DFT results

| crystal | space group | system | theory | remark | result |
|---|---|---|---|---|---|
| orthorhombic thallium iron selenide (TlFe$_2$Se$_2$) | Cmcm | (110) slab, Se termination above Tl | r²SCAN | - | work function φ 4.00 eV |
| wurtzite gallium(III) arsenide | P6$_3$mc | O$_\text{As}$ | r²SCAN with HSE06 band edges | further charges may be stable | E$_{ZPL}$ (hole capture, initial charge -1) 0.83 eV; Franck–Condon relaxation energy on hole trapping by the -1 charge state 0.18 eV; mean energy of the phonons coupled to hole capture by a centre of charge -1 29 meV; ΔE$_b$ (classical, nonradiative hole capture, q = -1) 0.57 eV; peak photon energy emitted if hole capture by the -1 charge state is radiative 0.65 eV; FWHM at room temperature of the luminescence from hole capture by a centre of charge -1 0.24 eV |
| trigonal ordered MoSe$_{0.5}$S$_{1.5}$ | P3m1 | Vac$_\text{S}$, Wyck. 1b, frac. coords. 1/3 2/3 0.88 | r²SCAN+rVV10 with HSE06 band edges | - | N$_{unpaired}$ (q = 0) 0.00; N$_{unpaired}$ (q = -1) 1 |
| Mg2B | P-3m1 | (0001) surface, ending in Mg over Mg and 2 B | r²SCAN | - | work function φ 4.00 eV |
| MgNiIr | Imma | (101) surface, ending in Ni over Mg and, on the other side, ending in Mg over NiIr2 | r²SCAN | - | average surface formation energy 1.80 J m⁻²; mean surface stress (f$_{xx}$ + f$_{yy}$)/2 (tension positive) 1.9 N/m |
| PrRe4Si2 | Cmmm | (001) surface, ending in half a plane of PrRe2 over Re2Si2 | r²SCAN | - | outward shift δz of outer Pr atoms with respect to mid-slab -0.22 Å; outward shift δz of outer Re atoms with respect to mid-slab -0.14 Å |
| Al2S3 | I41/amd | Cl on S's site, site 16h at 0 0.01 0.08, in the growth that favours it most | r²SCAN with HSE06 band edges | - | defect formation energy E^f for a mid-gap Fermi level -0.36 eV |
| rutile (titania) | - | Vac$_\text{Ti}$ | r²SCAN with HSE06 band edges | - | N$_{unpaired}$ (q = +2) 0.00; N$_{unpaired}$ (q = +1) 1; N$_{unpaired}$ (q = -4) 0.00 |
| Fe3B2 | P4/mbm | (100) surface, ending in half a plane of Fe over B | r²SCAN | - | site-projected magnetic moment of the outermost Fe atoms 2.82 Bohr magnetons |
| alpha-zinc metaphosphate | - | neutral Vac$_\text{Zn}$, μ_Zn at the Zn-rich limit | r²SCAN | - | E$_{form}$ 8.32 eV |
| trigonal ordered Mg$_{0.8}$Cd$_{0.2}$Se | P3m1 | Vac$_\text{Se}$, Wyckoff site 1a, x = 0, y = 0, z = 0.72 | r²SCAN+rVV10 with HSE06 band edges | - | FWHM at room temperature of the luminescence from hole capture by a centre of charge +1 0.39 eV |
| monoclinic barium yttrium silver selenide (BaYAgSe$_3$) | P2$_1$/m | (10$\bar{1}$) slab, Ba termination above Se | r²SCAN+rVV10 | - | γ$_{surf}$ 0.76 J m⁻² |
| rhombohedral CaSi(BO$_3$)$_2$ | R$\bar{3}$ | H$_\text{i}$, at the chemical potential limit most favorable to the defect | r²SCAN with HSE06 band edges | - | defect formation energy of the +1 charge state for E$_F$ at the valence band edge -1.86 eV; defect formation energy of the -1 charge state for E$_F$ at the valence band edge 6.77 eV |
| orthorhombic Nd-Pd-Sn compound NdPdSn | Pnma | (100) slab, Nd termination above PdSn | r²SCAN | - | outward shift δz of outer Nd atoms with respect to mid-slab -0.35 Å |
| tetragonal Al$_4$C$_2$SeS | I$\bar{4}$ | Mg$_\text{Al}$ | HSE | - | charge-state transition level (0/-) referenced to the VBM 0.84 eV; charge-state transition level (0/-) under the CBM 1.45 eV |
| tetragonal strontium gallium aluminum sulfide (SrGaAlS$_4$) | P4/nbm | H$_\text{i}$, at the chemical potential limit most favorable to the defect | r²SCAN with HSE06 band edges | - | defect formation energy of the +1 charge state for E$_F$ at the valence band edge -0.22 eV; defect formation energy of the 0 charge state for E$_F$ at the valence band edge 2.81 eV; defect formation energy of the -1 charge state for E$_F$ at the valence band edge 4.96 eV |
| fluorite thoria | - | (110) slab, half a layer of ThO$_2$ termination above ThO$_2$ | r²SCAN | - | outward shift δz of outer Th atoms with respect to mid-slab -0.23 Å; outward shift δz of outer O atoms with respect to mid-slab -0.11 Å |
| CoPO3F·3H2O | P-1 | (11-1) surface, ending in 2 H over half a plane of O, half a plane of O and PO2FH2 | r²SCAN+U+rVV10 | - | site-projected magnetic moment of the outermost Co atoms 2.59 Bohr magnetons |
| BaLa2PtO5 | P4/mbm | Pt on La's site | r²SCAN with HSE06 band edges | - | ZPL energy for electron capture by the -1 charge state 1.89 eV; E$_{rel}$ (e⁻ capture at q = -1) 1.72 eV; mean energy of the phonons coupled to electron capture by a center of charge -1 34 meV; lower bound on the electron–phonon coupling strength (Huang–Rhys S) for electron capture at defect charge -1 50.6; classical activation energy for non-radiative electron capture by a centre of charge -1 0.00 eV |
| tetragonal magnesium phosphide (MgP$_2$) | P4$_3$2$_1$2 | S$_\text{P}$, at (0.02, 0.02, 0.63) on the 8b Wyckoff position | r²SCAN with HSE06 band edges | - | E$_{ZPL}$ (hole capture, initial charge 0) 1.39 eV; Franck–Condon relaxation energy on hole trapping by the 0 charge state 0.85 eV; mean energy of the phonons coupled to hole capture by a centre of charge 0 19 meV; lower-bound Huang-Rhys factor for capture of a hole by the defect with charge 0 44.7; ΔE$_b$ (classical, nonradiative hole capture, q = 0) 0.09 eV; peak photon energy emitted if hole capture by the 0 charge state is radiative 0.54 eV |
| tetragonal Cu$_4$SiP$_8$ | I4$_1$/a | S$_\text{P}$, 16f position, fractional coordinates 0.09, 0.14, 0.37, synthesis conditions most favouring the defect | r²SCAN with HSE06 band edges | - | defect formation energy E^f for a mid-gap Fermi level 1.20 eV |
| MgSe$_{0.111}$Te$_{0.889}$ | F$\bar{4}$3m | random solid solution | HSE | - | theoretical E$_g$^SOC 2.98 eV; theoretical bandgap bowing coefficient b 1.55 eV |
| trigonal magnesium zinc tin fluoride (MgZnSnF$_6$) | P312 | (10$\bar{1}$1) slab, F termination above F and Mg, from the bulk band edges | r²SCAN | - | EA 2.86 eV |
| Pb₂SmAl₃O₈ | Pn3̄m | substitutional Tl impurity at the Pb site | DD-RSH-CAM | The perfect crystal gains by a distortion that a defect or a carrier set off in another calculation, so it is probably unstable at 0 K, and these numbers are for the undistorted form; 4f levels left out | charge-state transition level (+/0) referenced to the VBM 1.87 eV; charge-state transition level (+/0) under the CBM 3.39 eV; charge-state transition level (0/-) referenced to the VBM 1.87 eV; charge-state transition level (0/-) under the CBM 3.38 eV |
| PbVSbO6 | P312 | Pb vacancy | r²SCAN with HSE06 band edges | further charges may be stable; The perfect crystal gains by a distortion that a defect or a carrier set off in another calculation, so it is probably unstable at 0 K, and these numbers are for the undistorted form | charge-state transition level (2+/2-) referenced to the VBM 0.33 eV; charge-state transition level (2+/2-) under the CBM 1.28 eV |
| orthorhombic WO(PO$_4$) | Pna2$_1$ | (100) slab, O termination above P | r²SCAN+U | - | γ$_{surf}$ 1.08 J m⁻² |
| orthorhombic hafnium tin oxide (HfSnO$_4$) | Cmmm | Vac$_\text{Sn}$ | r²SCAN with HSE06 band edges | - | spectral width of the emission at room temperature (e⁻ capture, initial q = -3) 0.74 eV |
| tetragonal potassium hydrogen difluoride | - | S$_\text{F}$ | r²SCAN with HSE06 band edges | further charges may be stable | charge-state transition level (0/-) referenced to the VBM 5.26 eV; charge-state transition level (0/-) under the CBM 4.14 eV |
| monoclinic K$_2$ThSeS$_2$ | C2/m | N$_\text{Se}$ | HSE | - | charge-state transition level (2+/+) referenced to the VBM 0.49 eV; charge-state transition level (2+/+) under the CBM 3.17 eV; charge-state transition level (+/-) referenced to the VBM 1.31 eV; charge-state transition level (+/-) under the CBM 2.35 eV |
| alpha-vanadium(V) oxide | - | Mo$_\text{V}$ | r²SCAN+rVV10 with HSE06 band edges | further charges may be stable | FWHM at room temperature of the luminescence from hole capture by a centre of charge 0 0.50 eV |
| MgTi4N5 | Immm | (001) surface, ending in half a plane of MgN over TiN | r²SCAN | - | outward shift δz of outer Mg atoms with respect to mid-slab -0.08 Å; outward shift δz of outer N atoms with respect to mid-slab -0.14 Å |
| orthorhombic Ag$_2$GeTe$_2$S | Cmc2$_1$ | Vac$_\text{Ag}$ | DD-RSH-CAM | - | charge-state transition level (0/-) referenced to the VBM 0.05 eV; charge-state transition level (0/-) under the CBM 0.74 eV |